Simulation summary

We ran r2SCAN on BaGa4Sn12 [No. 204] and found that its DOS(EF) (with SOC) is 0.47 per eV per atom.
When La4RhPTe2 [No. 10] is calculated with r2SCAN+rVV10, the DOS(EF) (with SOC) is 0.81 per eV per atom.